Compound  Symmetry  Theory  Enthalpy of mixing ΔH_mix from the R3̄m end members Bi₂Te₃ and Bi₂Se₃ [meV/atom]
Bi2TeSe2  C2/m  BEEF-vdW  -7.000